Crystal, Space group, Functional, Result
Hg3MgTe4, R3m, LDA, shear modulus (VRH average) 13.03 GPa; polycrystalline Young's modulus (Hill) 35.93 GPa; elastic constant C11 72.67 GPa; elastic constant C12 41.69 GPa; elastic constant C13 36.14 GPa; elastic constant C33 71.72 GPa
orthorhombic Na3NpO4, #69, PBEsol, "shear modulus (VRH average) 45.91 GPa; polycrystalline Young's modulus (Hill) 112.9 GPa; maximum site-projected spin moment 1.667 μB; Hill-averaged Poisson ratio 0.230; longitudinal sound speed in the polycrystalline material 4.729 km/s; speed of sound (shear waves, polycrystal) 2.800 km/s"
Ca2TiSnPN3, Pm, MACE-MPA-0 (machine-learned potential), "shear modulus (VRH average) 46.47 GPa; polycrystalline Young's modulus (Hill) 119.6 GPa; Hill-averaged Poisson ratio 0.286; longitudinal sound speed in the polycrystalline material 5.913 km/s; speed of sound (shear waves, polycrystal) 3.235 km/s; θ_D from the mean sound velocity 436.0 K"
Ca2BiI, P4/mmm, PET-OMat-S (machine-learned potential), shear modulus (VRH average) 16.37 GPa; polycrystalline Young's modulus (Hill) 41.10 GPa; elastic constant C11 42.88 GPa; elastic constant C12 21.90 GPa; elastic constant C13 11.55 GPa; elastic constant C33 79.76 GPa
In6As5Sb, P3m1, MACE-MPA-0+D3(BJ) (machine-learned potential), shear modulus (VRH average) 18.50 GPa; polycrystalline Young's modulus (Hill) 49.80 GPa; elastic constant C11 85.70 GPa; elastic constant C12 40.82 GPa; elastic constant C13 35.31 GPa; elastic constant C33 91.72 GPa
Li9NTe3, Pm-3m, MACE-MPA-0+D3(BJ) (machine-learned potential), shear modulus (VRH average) 32.29 GPa; polycrystalline Young's modulus (Hill) 76.88 GPa; elastic constant C11 75.25 GPa; elastic constant C12 24.45 GPa; elastic constant C44 37.92 GPa; Hill-averaged Poisson ratio 0.190
cubic NaCdPbSb, #216, vdW-DF3-opt2, shear modulus (VRH average) 5.16 GPa; polycrystalline Young's modulus (Hill) 14.72 GPa; elastic constant C11 36.95 GPa; elastic constant C12 31.82 GPa; elastic constant C44 8.21 GPa; Hill-averaged Poisson ratio 0.427
Mg4HgSe5, I4/mmm, PET-OMat-S (machine-learned potential), shear modulus (VRH average) 32.40 GPa; polycrystalline Young's modulus (Hill) 81.68 GPa; elastic constant C11 113.2 GPa; elastic constant C12 37.59 GPa; elastic constant C13 34.33 GPa; elastic constant C33 80.23 GPa